PET-OMat-S (machine-learned potential) run on ThPt2Ge2 [I4/mmm] finished: lowest optical phonon frequency at Γ (imaginary shown as negative) = -53.18 cm⁻¹
MACE-MPA-0 (machine-learned potential) run on SrBi2O6 [P-31m], uniaxial strain ε = -1.5% along [0001] finished: lowest optical phonon frequency at Γ (imaginary shown as negative) = 78.81 cm⁻¹
PBEsol run on rock salt scandium nitride, (111) biaxial strain, ε = +3% finished: lowest optical phonon frequency at Γ (imaginary shown as negative) = 243.2 cm⁻¹
MACE-MPA-0 (machine-learned potential) run on HfVN2 [Pmmn] finished: lowest optical phonon frequency at Γ (imaginary shown as negative) = 83.59 cm⁻¹
PET-OMat-S (machine-learned potential) run on GeSn2N4 [Pm] finished: lowest optical phonon frequency at Γ (imaginary shown as negative) = 57.76 cm⁻¹
LDA run on Mg3SeTe2 [P3m1] finished: lowest optical phonon frequency at Γ (imaginary shown as negative) = 33.50 cm⁻¹
PBEsol run on Lu2ScAlO6 [P-6m2] finished: lowest optical phonon frequency at Γ (imaginary shown as negative) = 72.51 cm⁻¹
PET-MAD-S 1.6 (machine-learned potential) run on In2GaAlSb4 [R3m] finished: lowest optical phonon frequency at Γ (imaginary shown as negative) = 30.68 cm⁻¹
PBE run on KInS2 [R-3m] finished: lowest optical phonon frequency at Γ (imaginary shown as negative) = 90.82 cm⁻¹, average ε∞ = 5.511, static refractive index n(0) averaged over directions = 2.348, optical birefringence (extraordinary minus ordinary) = -0.370
r2SCAN run on MgTi [R-3m], keeping the MgHf lattice finished: lowest optical phonon frequency at Γ (imaginary shown as negative) = 113.5 cm⁻¹
CHGNet 0.3.0+D3(BJ) (machine-learned potential) run on CdI2-type magnesium iodide, (0001) biaxial strain, ε = -1.2% finished: lowest optical phonon frequency at Γ (imaginary shown as negative) = 64.91 cm⁻¹
PET-OMat-S (machine-learned potential) run on orthorhombic barium titanate, uniaxial strain ε = +1.5% along [010] finished: lowest optical phonon frequency at Γ (imaginary shown as negative) = 132.9 cm⁻¹
PET-OMat-S (machine-learned potential) run on MoRuSi [F-43m], on the lattice of MoCoSi finished: lowest optical phonon frequency at Γ (imaginary shown as negative) = 299.1 cm⁻¹
revPBE+D3(BJ) run on Ba2SbI [P4/mmm], (001) biaxial strain, ε = +0.8% finished: lowest optical phonon frequency at Γ (imaginary shown as negative) = 33.38 cm⁻¹
MACE-MPA-0 (machine-learned potential) run on Zn2SeTe [P3m1] finished: lowest optical phonon frequency at Γ (imaginary shown as negative) = 45.87 cm⁻¹
PET-OMat-S (machine-learned potential) run on ZnAl2 [I4/mmm], P = 4 GPa finished: lowest optical phonon frequency at Γ (imaginary shown as negative) = 119.0 cm⁻¹